Relaxed structures from a DFT study of these cases:
- a 2-atom Mo cluster on bare IrO2(110)
- a single Mo adatom on bare IrO2(110)
- a 3-atom Mo cluster on bare IrO2(110)
- a 4-atom Mo cluster on bare IrO2(110)
- a 5-atom Mo cluster on bare IrO2(110)
- a 6-atom Mo cluster on bare IrO2(110)

They can include metastable forms and reference structures, such as a clean host or a free molecule. Learned potentials proposed many of the starting structures, and made any amorphous part.

A slab (Ir36Mo5O72, net moment 0.9 μB), relaxed in r2SCAN+rVV10 with the first 36 atoms held:
113
Lattice="11.395 0 0 -4.3741 10.5221 0 0 0 27.2" pbc="T T F"
O 0 0 2
O 8.767 1.754 2
O 6.139 3.507 2
O 3.51 5.261 2
O 0.882 7.015 2
O -1.746 8.768 2
O 2.398 0.748 3.21
Ir 4.383 0.877 3.21
Ir 10.081 0.877 3.21
O 6.369 1.006 3.21
O -0.23 2.501 3.21
Ir 1.755 2.63 3.21
Ir 7.453 2.63 3.21
O 3.741 2.76 3.21
O 8.536 4.255 3.21
Ir -0.873 4.384 3.21
Ir 4.824 4.384 3.21
O 1.112 4.514 3.21
O 5.908 6.008 3.21
Ir 2.196 6.138 3.21
Ir 7.894 6.138 3.21
O -1.516 6.267 3.21
O 3.28 7.762 3.21
Ir -0.432 7.892 3.21
Ir 5.266 7.892 3.21
O 7.251 8.021 3.21
O 0.652 9.516 3.21
Ir -3.06 9.645 3.21
Ir 2.638 9.645 3.21
O 4.623 9.775 3.21
O 0 0 4.419
O 8.767 1.754 4.419
O 6.139 3.507 4.419
O 3.51 5.261 4.419
O 0.882 7.015 4.419
O -1.746 8.768 4.419
O 4.257 0.69 5.136
O 1.644 2.427 5.127
O -0.948 4.217 5.111
O 7.772 5.957 5.105
O 5.138 7.739 5.126
O 2.521 9.514 5.136
O 6.739 1.578 6.301
O 4.117 3.326 6.297
Ir 0.422 3.452 6.33
O 1.495 5.084 6.283
Ir 9.181 5.206 6.29
O -1.144 6.839 6.274
Ir 6.537 6.965 6.321
O 7.62 8.583 6.299
O 4.996 10.339 6.311
O 1.949 0.079 6.448
Ir 3.037 1.7 6.359
Ir 8.724 1.704 6.363
O -0.677 1.833 6.43
Ir 6.099 3.458 6.369
O 8.093 3.586 6.406
Ir 3.475 5.211 6.362
O 5.458 5.341 6.405
Ir 0.839 6.971 6.362
O 2.826 7.1 6.43
Ir -1.787 8.72 6.374
Ir 3.908 8.722 6.351
O 0.199 8.854 6.441
Ir 1.283 10.478 6.367
Ir 6.984 10.469 6.367
O -0.795 4.5 7.513
O 7.927 6.112 7.479
O 4.421 0.945 7.601
O 1.803 2.709 7.572
O 5.231 7.875 7.558
O 2.69 9.727 7.603
O 8.659 1.647 8.315
O 3.395 5.117 8.331
O 0.784 6.929 8.318
O 6.953 10.443 8.335
O 6.034 3.354 8.35
O -1.803 8.688 8.356
Ir -0.948 4.241 9.415
O 5.827 5.869 9.371
O 7.179 7.9 9.414
Ir 4.296 0.747 9.528
O -0.322 2.391 9.519
Ir 1.658 2.504 9.492
O 8.483 4.102 9.526
Ir 4.668 4.197 9.54
Ir 7.866 5.98 9.457
Ir 2.538 9.52 9.534
Ir -3.119 9.603 9.548
Ir 9.97 0.804 9.553
Ir 7.378 2.476 9.578
O 1.005 4.385 9.564
Ir 2.045 6.008 9.554
O -1.565 6.121 9.589
Ir -0.49 7.763 9.583
Ir 5.164 7.775 9.571
O 0.565 9.396 9.613
O 2.321 0.667 9.699
O 6.279 0.877 9.657
O 3.616 2.606 9.728
O 3.168 7.64 9.719
O 4.523 9.663 9.797
O 8.698 1.66 10.758
O 3.376 5.179 10.826
O 0.796 6.884 10.762
O 6.869 10.414 10.829
O 6.022 3.348 10.941
O -1.818 8.681 10.947
Mo 6.242 5.258 11.261
Mo 7.891 7.744 11.297
Mo 4.321 6.677 11.81
Mo 5.833 8.966 11.815
Mo 6.257 7.032 13.148

A slab (Ir36Mo5O72, net moment 2.5 μB), relaxed in r2SCAN+rVV10 with the first 36 atoms held:
113
Lattice="11.395 0 0 -4.3741 10.5221 0 0 0 27.2" pbc="T T F"
O 0 0 2
O 8.767 1.754 2
O 6.139 3.507 2
O 3.51 5.261 2
O 0.882 7.015 2
O -1.746 8.768 2
O 2.398 0.748 3.21
Ir 4.383 0.877 3.21
Ir 10.081 0.877 3.21
O 6.369 1.006 3.21
O -0.23 2.501 3.21
Ir 1.755 2.63 3.21
Ir 7.453 2.63 3.21
O 3.741 2.76 3.21
O 8.536 4.255 3.21
Ir -0.873 4.384 3.21
Ir 4.824 4.384 3.21
O 1.112 4.514 3.21
O 5.908 6.008 3.21
Ir 2.196 6.138 3.21
Ir 7.894 6.138 3.21
O -1.516 6.267 3.21
O 3.28 7.762 3.21
Ir -0.432 7.892 3.21
Ir 5.266 7.892 3.21
O 7.251 8.021 3.21
O 0.652 9.516 3.21
Ir -3.06 9.645 3.21
Ir 2.638 9.645 3.21
O 4.623 9.775 3.21
O 0 0 4.419
O 8.767 1.754 4.419
O 6.139 3.507 4.419
O 3.51 5.261 4.419
O 0.882 7.015 4.419
O -1.746 8.768 4.419
O 4.429 1.007 5.121
O 1.794 2.751 5.131
O -0.778 4.526 5.136
O 7.989 6.219 5.131
O 5.367 7.982 5.121
O 2.716 9.762 5.119
Ir 5.703 0.049 6.315
O 2.007 0.177 6.32
Ir 3.076 1.804 6.34
Ir 8.799 1.802 6.322
O -0.608 1.924 6.308
O 8.148 3.685 6.308
O 5.532 5.428 6.32
Ir 0.904 7.048 6.345
Ir 6.624 7.04 6.34
O 2.902 7.177 6.306
Ir 3.995 8.792 6.315
O 0.257 8.942 6.306
Ir 0.032 0.035 6.389
O 6.803 1.668 6.392
O 4.172 3.414 6.406
Ir 0.461 3.554 6.366
Ir 6.159 3.55 6.389
O 1.556 5.167 6.412
Ir -2.152 5.298 6.366
Ir 3.548 5.292 6.375
O -1.082 6.927 6.412
O 7.69 8.671 6.406
Ir -1.732 8.815 6.375
O 5.068 10.43 6.392
O 4.338 0.914 7.543
O 5.318 7.864 7.543
O 2.65 9.665 7.481
O 1.728 2.602 7.599
O -0.881 4.372 7.616
O 7.878 6.101 7.599
O 8.958 2.04 8.223
O 0.845 6.959 8.273
O 0.107 0.084 8.383
O 6.175 3.638 8.383
O 3.58 5.262 8.371
O -1.771 8.832 8.371
O 3.336 7.822 9.217
O 0.686 9.59 9.217
O 6.446 1.089 9.338
O 4.67 9.877 9.338
Ir 2.679 9.708 9.437
Ir 10.064 1.107 9.51
Ir 1.807 2.703 9.542
Ir 7.672 2.703 9.51
Ir 2.225 6.17 9.496
Ir 7.942 6.213 9.542
Ir -0.413 7.931 9.496
Ir 4.41 0.964 9.563
Ir -0.798 4.497 9.565
Ir 5.336 7.949 9.563
O 3.764 2.836 9.738
Ir 4.87 4.45 9.67
O 1.175 4.572 9.716
O -1.485 6.348 9.719
O 7.313 8.072 9.737
Ir -3.017 9.712 9.669
O 2.433 0.834 9.755
O -0.178 2.632 9.761
O 8.637 4.353 9.763
O 5.975 6.074 9.755
O 1.058 7.278 10.844
O 6.191 3.119 10.931
O 3.58 5.646 10.899
O -1.417 8.981 10.9
O 6.643 10.421 10.931
Mo 6.53 1.22 11.3
Mo 3.214 7.76 11.32
Mo 0.674 9.454 11.32
Mo 4.759 10.005 11.3
O 7.874 0.415 12.585
Mo 2.432 9.337 13.035

A slab (Ir36Mo5O72), relaxed in RPBE with the first 36 atoms held:
113
Lattice="11.395 0 0 -4.3741 10.5221 0 0 0 27.2" pbc="T T F"
O 0 0 2
O 8.767 1.754 2
O 6.139 3.507 2
O 3.51 5.261 2
O 0.882 7.015 2
O -1.746 8.768 2
O 2.398 0.748 3.21
Ir 4.383 0.877 3.21
Ir 10.081 0.877 3.21
O 6.369 1.006 3.21
O -0.23 2.501 3.21
Ir 1.755 2.63 3.21
Ir 7.453 2.63 3.21
O 3.741 2.76 3.21
O 8.536 4.255 3.21
Ir -0.873 4.384 3.21
Ir 4.824 4.384 3.21
O 1.112 4.514 3.21
O 5.908 6.008 3.21
Ir 2.196 6.138 3.21
Ir 7.894 6.138 3.21
O -1.516 6.267 3.21
O 3.28 7.762 3.21
Ir -0.432 7.892 3.21
Ir 5.266 7.892 3.21
O 7.251 8.021 3.21
O 0.652 9.516 3.21
Ir -3.06 9.645 3.21
Ir 2.638 9.645 3.21
O 4.623 9.775 3.21
O 0 0 4.419
O 8.767 1.754 4.419
O 6.139 3.507 4.419
O 3.51 5.261 4.419
O 0.882 7.015 4.419
O -1.746 8.768 4.419
O 4.263 0.695 5.176
O 1.607 2.441 5.167
O -1.008 4.232 5.175
O 7.754 5.946 5.189
O 5.158 7.691 5.189
O 2.527 9.429 5.172
O 6.747 1.568 6.333
O 5.004 10.329 6.337
Ir 3.025 1.706 6.402
Ir 8.731 1.695 6.418
O 4.104 3.323 6.355
Ir 0.395 3.459 6.407
Ir 6.096 3.456 6.43
O 1.479 5.075 6.362
Ir 3.464 5.21 6.445
Ir 9.159 5.212 6.438
O -1.137 6.822 6.368
O 7.633 8.571 6.361
Ir -1.77 8.703 6.429
Ir 3.926 8.715 6.431
Ir 1.314 10.47 6.402
Ir 6.991 10.457 6.428
O 1.958 0.069 6.474
O -0.679 1.828 6.487
O 8.085 3.583 6.51
O 5.452 5.34 6.538
Ir 0.852 6.958 6.45
Ir 6.546 6.957 6.452
O 2.837 7.095 6.524
O 0.22 8.846 6.504
O 4.425 0.928 7.633
O 1.736 2.67 7.641
O -0.835 4.46 7.682
O 7.916 6.165 7.729
O 5.313 7.951 7.722
O 2.688 9.682 7.658
O 8.674 1.617 8.42
O 6.083 3.419 8.442
O 6.884 10.337 8.44
O 3.413 5.137 8.496
O 0.809 6.84 8.512
O -1.883 8.496 8.464
O 2.288 0.622 9.273
O 0.56 9.404 9.437
O -0.356 2.393 9.63
Ir 4.255 0.747 9.655
Ir 9.975 0.782 9.721
Ir 1.616 2.484 9.695
Ir 7.418 2.522 9.706
O 8.455 4.157 9.748
Ir -0.976 4.279 9.656
Ir 4.786 4.275 9.719
Ir 7.807 6.032 9.728
Ir -0.544 7.718 9.748
Ir 5.208 7.75 9.712
Ir -3.16 9.532 9.694
O 3.618 2.645 9.776
Ir 2.122 5.968 9.822
O 3.253 7.57 9.831
Ir 2.613 9.489 9.816
O 6.31 0.892 9.918
O 0.975 4.384 9.934
O 5.844 5.886 9.872
O -1.613 6.119 10.05
O 7.169 7.902 9.974
O 4.558 9.638 10.009
O 8.729 1.705 10.942
O 0.078 0.126 11.008
O 5.996 3.199 11.033
O 3.386 4.884 11.15
O -1.761 8.812 11.093
O 0.881 7.033 11.289
Mo 0.965 8.979 11.352
Mo 3.277 2.929 11.799
Mo 3.087 0.035 12.039
Mo 5.201 1.469 11.967
Mo 1.303 1.389 12.104

A slab (Ir36Mo5O72), relaxed in PBEsol with the first 36 atoms held:
113
Lattice="11.395 0 0 -4.3741 10.5221 0 0 0 27.2" pbc="T T F"
O 0 0 2
O 8.767 1.754 2
O 6.139 3.507 2
O 3.51 5.261 2
O 0.882 7.015 2
O -1.746 8.768 2
O 2.398 0.748 3.21
Ir 4.383 0.877 3.21
Ir 10.081 0.877 3.21
O 6.369 1.006 3.21
O -0.23 2.501 3.21
Ir 1.755 2.63 3.21
Ir 7.453 2.63 3.21
O 3.741 2.76 3.21
O 8.536 4.255 3.21
Ir -0.873 4.384 3.21
Ir 4.824 4.384 3.21
O 1.112 4.514 3.21
O 5.908 6.008 3.21
Ir 2.196 6.138 3.21
Ir 7.894 6.138 3.21
O -1.516 6.267 3.21
O 3.28 7.762 3.21
Ir -0.432 7.892 3.21
Ir 5.266 7.892 3.21
O 7.251 8.021 3.21
O 0.652 9.516 3.21
Ir -3.06 9.645 3.21
Ir 2.638 9.645 3.21
O 4.623 9.775 3.21
O 0 0 4.419
O 8.767 1.754 4.419
O 6.139 3.507 4.419
O 3.51 5.261 4.419
O 0.882 7.015 4.419
O -1.746 8.768 4.419
O 4.268 0.698 5.125
O 1.601 2.445 5.121
O -1.017 4.228 5.132
O 7.745 5.933 5.146
O 5.149 7.676 5.146
O 2.532 9.423 5.131
O 6.746 1.562 6.269
Ir 3.015 1.696 6.305
O 4.1 3.317 6.287
Ir 0.384 3.455 6.319
O 1.478 5.07 6.293
O -1.139 6.819 6.301
O 7.63 8.566 6.29
Ir 3.925 8.704 6.349
O 5.001 10.326 6.279
Ir 1.31 10.459 6.311
O 1.947 0.057 6.387
Ir 8.727 1.688 6.358
O -0.688 1.819 6.417
Ir 6.092 3.446 6.367
O 8.077 3.574 6.441
Ir 3.462 5.2 6.381
Ir 9.154 5.205 6.354
Ir 0.851 6.948 6.384
Ir 6.54 6.949 6.368
Ir -1.776 8.695 6.361
O 0.213 8.834 6.422
Ir 6.983 10.449 6.363
O 5.448 5.326 6.465
O 2.834 7.082 6.452
O 4.418 0.918 7.48
O 1.72 2.651 7.506
O 2.681 9.681 7.541
O -0.836 4.457 7.556
O 7.916 6.166 7.6
O 5.316 7.953 7.593
O 8.675 1.607 8.309
O 6.088 3.409 8.327
O -1.888 8.494 8.333
O 6.876 10.33 8.321
O 3.417 5.126 8.369
O 0.82 6.835 8.382
O 2.259 0.597 9.09
O 0.534 9.385 9.291
Ir 4.221 0.719 9.43
O -0.371 2.369 9.509
Ir 1.601 2.459 9.503
Ir 7.405 2.493 9.545
O 3.601 2.612 9.529
Ir -0.989 4.245 9.491
Ir 4.77 4.238 9.55
Ir 5.192 7.71 9.537
Ir -3.178 9.5 9.52
Ir 9.962 0.75 9.558
O 8.446 4.131 9.602
Ir 2.109 5.935 9.649
Ir 7.791 5.997 9.551
Ir -0.553 7.691 9.568
Ir 2.596 9.458 9.621
O 6.272 0.864 9.741
O 0.965 4.35 9.723
O 5.833 5.854 9.722
O 3.244 7.538 9.665
O -1.626 6.092 9.806
O 7.15 7.866 9.766
O 4.535 9.603 9.779
O 8.701 1.655 10.742
O 0.078 0.099 10.792
O 5.952 3.124 10.81
O -1.769 8.771 10.84
O 3.335 4.803 10.91
O 0.844 6.967 10.998
Mo 0.974 8.927 11.159
Mo 3.263 2.85 11.524
Mo 5.217 1.36 11.676
Mo -1.261 10.488 11.748
Mo 1.336 1.335 11.852

A slab (Ir36Mo5O72), relaxed in RPBE with the first 36 atoms held:
113
Lattice="11.395 0 0 -4.3741 10.5221 0 0 0 27.2" pbc="T T F"
O 0 0 2
O 8.767 1.754 2
O 6.139 3.507 2
O 3.51 5.261 2
O 0.882 7.015 2
O -1.746 8.768 2
O 2.398 0.748 3.21
Ir 4.383 0.877 3.21
Ir 10.081 0.877 3.21
O 6.369 1.006 3.21
O -0.23 2.501 3.21
Ir 1.755 2.63 3.21
Ir 7.453 2.63 3.21
O 3.741 2.76 3.21
O 8.536 4.255 3.21
Ir -0.873 4.384 3.21
Ir 4.824 4.384 3.21
O 1.112 4.514 3.21
O 5.908 6.008 3.21
Ir 2.196 6.138 3.21
Ir 7.894 6.138 3.21
O -1.516 6.267 3.21
O 3.28 7.762 3.21
Ir -0.432 7.892 3.21
Ir 5.266 7.892 3.21
O 7.251 8.021 3.21
O 0.652 9.516 3.21
Ir -3.06 9.645 3.21
Ir 2.638 9.645 3.21
O 4.623 9.775 3.21
O 0 0 4.419
O 8.767 1.754 4.419
O 6.139 3.507 4.419
O 3.51 5.261 4.419
O 0.882 7.015 4.419
O -1.746 8.768 4.419
O 4.239 0.696 5.188
O 1.637 2.435 5.194
O -0.969 4.182 5.18
O 7.778 5.929 5.17
O 5.129 7.697 5.158
O 2.494 9.493 5.164
O 5.004 10.343 6.344
O 6.744 1.581 6.371
Ir 8.738 1.705 6.433
O 4.12 3.325 6.375
Ir 0.422 3.454 6.447
Ir 6.106 3.466 6.446
O 1.503 5.075 6.372
Ir 3.49 5.21 6.442
Ir 9.19 5.21 6.411
O -1.131 6.833 6.35
Ir 0.856 6.964 6.427
Ir 6.554 6.966 6.395
O 7.63 8.586 6.35
Ir -1.779 8.721 6.433
Ir 3.914 8.729 6.383
Ir 1.278 10.487 6.427
Ir 6.993 10.472 6.444
O 1.956 0.083 6.528
Ir 3.037 1.708 6.456
O -0.669 1.835 6.522
O 8.099 3.593 6.513
O 5.471 5.345 6.461
O 2.842 7.1 6.491
O 0.208 8.853 6.506
O 7.955 6.167 7.644
O 5.255 7.951 7.607
O 2.697 9.738 7.649
O 4.418 0.928 7.722
O 1.788 2.67 7.737
O -0.804 4.486 7.691
O 0.82 6.901 8.437
O 8.716 1.638 8.456
O 6.03 3.357 8.499
O 3.422 5.101 8.494
O -1.791 8.689 8.46
O 6.974 10.443 8.483
O 5.85 5.888 9.166
Ir 5.145 7.726 9.638
O 7.16 7.911 9.626
Ir 2.54 9.515 9.602
Ir 4.316 0.771 9.708
Ir 1.694 2.504 9.726
O 8.477 4.099 9.741
Ir -0.949 4.225 9.654
Ir 7.812 6.008 9.693
O 3.152 7.631 9.72
Ir -0.474 7.762 9.736
O 0.576 9.402 9.737
Ir -3.081 9.573 9.723
Ir 9.979 0.753 9.767
O 6.306 0.862 9.808
O -0.299 2.358 9.792
Ir 7.405 2.452 9.758
Ir 4.763 4.278 9.776
O 1.012 4.373 9.841
Ir 2.058 6.001 9.751
O 4.502 9.641 9.838
O 2.364 0.653 9.943
O 3.668 2.636 10.011
O -1.578 6.114 9.961
O 8.708 1.629 10.979
O 0.808 6.919 10.966
O -1.837 8.528 11.059
O 6.069 3.25 11.159
O 3.304 5.087 11.164
O 6.937 10.37 11.166
Mo 6.725 8.453 11.582
Mo 6.633 5.037 11.733
Mo 4.714 6.333 11.745
Mo -2.807 7.043 12.093
Mo 6.571 6.858 13.535

A slab (Ir36Mo5O72), relaxed in PBEsol with the first 36 atoms held:
113
Lattice="11.395 0 0 -4.3741 10.5221 0 0 0 27.2" pbc="T T F"
O 0 0 2
O 8.767 1.754 2
O 6.139 3.507 2
O 3.51 5.261 2
O 0.882 7.015 2
O -1.746 8.768 2
O 2.398 0.748 3.21
Ir 4.383 0.877 3.21
Ir 10.081 0.877 3.21
O 6.369 1.006 3.21
O -0.23 2.501 3.21
Ir 1.755 2.63 3.21
Ir 7.453 2.63 3.21
O 3.741 2.76 3.21
O 8.536 4.255 3.21
Ir -0.873 4.384 3.21
Ir 4.824 4.384 3.21
O 1.112 4.514 3.21
O 5.908 6.008 3.21
Ir 2.196 6.138 3.21
Ir 7.894 6.138 3.21
O -1.516 6.267 3.21
O 3.28 7.762 3.21
Ir -0.432 7.892 3.21
Ir 5.266 7.892 3.21
O 7.251 8.021 3.21
O 0.652 9.516 3.21
Ir -3.06 9.645 3.21
Ir 2.638 9.645 3.21
O 4.623 9.775 3.21
O 0 0 4.419
O 8.767 1.754 4.419
O 6.139 3.507 4.419
O 3.51 5.261 4.419
O 0.882 7.015 4.419
O -1.746 8.768 4.419
O 4.227 0.679 5.144
O -0.976 4.164 5.138
O 7.772 5.916 5.123
O 5.116 7.686 5.113
O 2.479 9.476 5.123
O 1.625 2.42 5.15
O 6.739 1.573 6.298
O 4.115 3.318 6.301
O 1.498 5.068 6.303
Ir 9.187 5.194 6.324
O -1.135 6.823 6.283
Ir 6.543 6.953 6.301
O 7.624 8.575 6.279
Ir 3.901 8.719 6.297
O 4.997 10.335 6.274
Ir 1.271 10.475 6.343
Ir 3.028 1.695 6.37
Ir 8.731 1.692 6.368
Ir 0.413 3.443 6.366
Ir 6.098 3.454 6.375
O 8.09 3.577 6.439
Ir 3.482 5.199 6.375
O 5.46 5.329 6.377
Ir 0.849 6.951 6.363
O 2.832 7.086 6.422
Ir -1.785 8.707 6.368
O 0.199 8.838 6.44
Ir 6.984 10.459 6.378
O 1.946 0.067 6.463
O -0.677 1.819 6.456
O 7.939 6.151 7.501
O 5.25 7.939 7.473
O 2.699 9.742 7.523
O 4.418 0.928 7.589
O 1.788 2.671 7.606
O -0.807 4.484 7.573
O 8.701 1.614 8.332
O 0.808 6.873 8.318
O -1.8 8.662 8.336
O 6.021 3.336 8.367
O 3.406 5.085 8.367
O 6.955 10.416 8.36
O 5.821 5.85 8.99
Ir 5.118 7.691 9.45
O 7.134 7.867 9.408
Ir 2.512 9.474 9.437
Ir 4.288 0.726 9.528
Ir 1.66 2.463 9.546
Ir -0.977 4.183 9.503
Ir 7.786 5.97 9.483
Ir -3.108 9.532 9.55
Ir 9.951 0.71 9.591
O 6.275 0.819 9.616
O -0.325 2.321 9.631
Ir 7.372 2.409 9.577
O 8.45 4.062 9.564
Ir 4.731 4.229 9.596
Ir 2.035 5.958 9.579
O 3.129 7.596 9.554
Ir -0.495 7.726 9.559
O 0.556 9.368 9.573
O 4.477 9.597 9.636
O 0.985 4.33 9.663
O 2.336 0.615 9.752
O 3.637 2.591 9.785
O -1.616 6.08 9.79
O 8.672 1.577 10.76
O 0.776 6.868 10.755
O -1.879 8.469 10.818
O 6.019 3.192 10.915
O 3.292 5.027 10.926
O 6.889 10.288 10.918
Mo 6.716 8.369 11.342
Mo 6.628 4.965 11.472
Mo 4.718 6.249 11.476
Mo -2.802 6.952 11.789
Mo 6.606 6.74 13.224

A slab (Ir36Mo6O72, net moment 0.5 μB), relaxed in r2SCAN+rVV10 with the first 36 atoms held:
114
Lattice="11.395 0 0 -4.3741 10.5221 0 0 0 27.2" pbc="T T F"
O 0 0 2
O 8.767 1.754 2
O 6.139 3.507 2
O 3.51 5.261 2
O 0.882 7.015 2
O -1.746 8.768 2
O 2.398 0.748 3.21
Ir 4.383 0.877 3.21
Ir 10.081 0.877 3.21
O 6.369 1.006 3.21
O -0.23 2.501 3.21
Ir 1.755 2.63 3.21
Ir 7.453 2.63 3.21
O 3.741 2.76 3.21
O 8.536 4.255 3.21
Ir -0.873 4.384 3.21
Ir 4.824 4.384 3.21
O 1.112 4.514 3.21
O 5.908 6.008 3.21
Ir 2.196 6.138 3.21
Ir 7.894 6.138 3.21
O -1.516 6.267 3.21
O 3.28 7.762 3.21
Ir -0.432 7.892 3.21
Ir 5.266 7.892 3.21
O 7.251 8.021 3.21
O 0.652 9.516 3.21
Ir -3.06 9.645 3.21
Ir 2.638 9.645 3.21
O 4.623 9.775 3.21
O 0 0 4.419
O 8.767 1.754 4.419
O 6.139 3.507 4.419
O 3.51 5.261 4.419
O 0.882 7.015 4.419
O -1.746 8.768 4.419
O 4.483 1.008 5.134
O 1.878 2.748 5.129
O -0.778 4.484 5.118
O 7.964 6.267 5.11
O 5.327 8.05 5.112
O 2.704 9.794 5.127
O 2.024 0.188 6.301
O -0.596 1.934 6.301
Ir 0.501 3.54 6.334
O 8.165 3.696 6.299
Ir -2.146 5.321 6.299
O 5.532 5.447 6.289
Ir 6.591 7.077 6.303
O 2.907 7.194 6.291
Ir 3.977 8.825 6.332
O 0.277 8.954 6.298
Ir 0.039 0.057 6.373
Ir 5.731 0.058 6.358
O 6.82 1.681 6.447
Ir 3.111 1.806 6.364
Ir 8.809 1.807 6.368
O 4.195 3.428 6.441
Ir 6.176 3.565 6.379
O 1.572 5.175 6.417
Ir 3.558 5.309 6.379
O -1.062 6.944 6.377
Ir 0.929 7.066 6.354
O 7.69 8.696 6.4
Ir -1.712 8.831 6.356
O 5.069 10.445 6.423
O -0.868 4.379 7.497
O 7.882 6.162 7.483
O 5.208 7.86 7.515
O 4.383 0.866 7.606
O 1.765 2.588 7.586
O 2.611 9.609 7.58
O 8.842 1.835 8.334
O 1.071 7.225 8.315
O -1.6 9.049 8.32
O 0.105 0.173 8.354
O 6.207 3.626 8.365
O 3.638 5.368 8.38
O -1.411 6.459 9.178
O 7.337 8.198 9.31
O 1.192 4.654 9.416
Ir 4.493 1.04 9.544
O 8.611 4.436 9.511
Ir -0.794 4.588 9.463
Ir 7.998 6.334 9.457
Ir -0.315 8.06 9.509
Ir 2.708 9.803 9.51
Ir 10.148 0.976 9.587
Ir 7.552 2.739 9.56
Ir 4.965 4.545 9.641
O 6.003 6.173 9.567
Ir 2.322 6.321 9.567
Ir 5.304 8.033 9.577
Ir -2.917 9.847 9.57
O 4.657 9.917 9.616
O 6.468 1.142 9.677
Ir 1.868 2.751 9.698
O 3.898 2.897 9.734
O 0.748 9.683 9.706
O -0.167 2.643 9.8
O 3.363 7.932 9.813
O 2.537 0.913 9.903
O 0.841 7.025 10.812
O -1.694 8.706 10.81
O 8.966 2.039 10.862
O 0.081 0.09 10.99
O 6.529 3.902 10.955
O 3.583 5.436 10.986
Mo 6.901 8.671 11.231
Mo 1.857 4.529 11.32
Mo 8.274 4.761 11.471
Mo -0.983 3.338 11.665
Mo -2.665 7.309 11.839
Mo -0.219 5.642 11.868

A slab (Ir36Mo6O72, net moment 2 μB), relaxed in r2SCAN+rVV10 with the first 36 atoms held:
114
Lattice="11.395 0 0 -4.3741 10.5221 0 0 0 27.2" pbc="T T F"
O 0 0 2
O 8.767 1.754 2
O 6.139 3.507 2
O 3.51 5.261 2
O 0.882 7.015 2
O -1.746 8.768 2
O 2.398 0.748 3.21
Ir 4.383 0.877 3.21
Ir 10.081 0.877 3.21
O 6.369 1.006 3.21
O -0.23 2.501 3.21
Ir 1.755 2.63 3.21
Ir 7.453 2.63 3.21
O 3.741 2.76 3.21
O 8.536 4.255 3.21
Ir -0.873 4.384 3.21
Ir 4.824 4.384 3.21
O 1.112 4.514 3.21
O 5.908 6.008 3.21
Ir 2.196 6.138 3.21
Ir 7.894 6.138 3.21
O -1.516 6.267 3.21
O 3.28 7.762 3.21
Ir -0.432 7.892 3.21
Ir 5.266 7.892 3.21
O 7.251 8.021 3.21
O 0.652 9.516 3.21
Ir -3.06 9.645 3.21
Ir 2.638 9.645 3.21
O 4.623 9.775 3.21
O 0 0 4.419
O 8.767 1.754 4.419
O 6.139 3.507 4.419
O 3.51 5.261 4.419
O 0.882 7.015 4.419
O -1.746 8.768 4.419
O 4.493 1.062 5.132
O 1.868 2.761 5.132
O -0.746 4.505 5.119
O 7.979 6.252 5.111
O 5.344 8.06 5.109
O 2.698 9.799 5.123
O 2.027 0.184 6.307
O -0.602 1.934 6.298
Ir 0.481 3.553 6.348
O 8.164 3.688 6.287
Ir -2.133 5.293 6.308
O 5.523 5.455 6.294
Ir 6.606 7.078 6.296
O 2.898 7.205 6.302
Ir 3.974 8.831 6.318
O 0.275 8.953 6.308
Ir 0.04 0.055 6.367
Ir 5.722 0.065 6.35
O 6.814 1.684 6.437
Ir 3.109 1.808 6.363
Ir 8.805 1.809 6.362
Ir 6.17 3.568 6.365
O 1.558 5.181 6.44
Ir 3.538 5.323 6.377
O -1.065 6.929 6.417
Ir 0.918 7.067 6.378
O 7.702 8.693 6.397
Ir -1.703 8.822 6.363
O 5.067 10.449 6.412
O 4.186 3.439 6.451
O 7.892 6.119 7.461
O 5.241 7.918 7.504
O 4.359 0.843 7.597
O 1.726 2.583 7.593
O -0.875 4.335 7.553
O 2.582 9.579 7.554
O 0.083 0.183 8.339
O 8.861 1.896 8.317
O 6.195 3.601 8.327
O -1.576 9.004 8.342
O 3.575 5.398 8.357
O 0.966 7.118 8.377
O 7.344 8.196 9.255
Ir 7.951 6.273 9.406
O -1.439 6.407 9.414
Ir 4.45 1.055 9.529
Ir 7.543 2.724 9.549
Ir 1.846 2.805 9.521
Ir 4.905 4.493 9.544
O 5.966 6.185 9.489
Ir 5.345 8.116 9.515
Ir 2.709 9.823 9.47
Ir -2.959 9.867 9.548
O 4.678 9.968 9.523
Ir 10.136 1.042 9.586
O 6.433 1.15 9.567
Ir -0.758 4.512 9.641
Ir 2.326 6.313 9.629
Ir -0.301 8.112 9.575
O 2.478 0.956 9.74
O 3.818 2.908 9.685
O 8.619 4.379 9.686
O 1.262 4.66 9.676
O 3.352 7.972 9.673
O 0.757 9.704 9.722
O -0.137 2.655 9.776
O 8.812 1.872 10.768
O 6.335 3.741 10.853
O 3.81 5.613 10.923
O -1.565 9.111 10.891
O 6.942 10.438 10.863
O 0.955 7.141 10.975
Mo -0.756 6.259 11.301
Mo -2.988 7.829 11.314
Mo 5.535 6.47 11.494
Mo 7.618 5.132 11.687
Mo 6.232 8.78 11.963
Mo 7.632 6.891 13.31
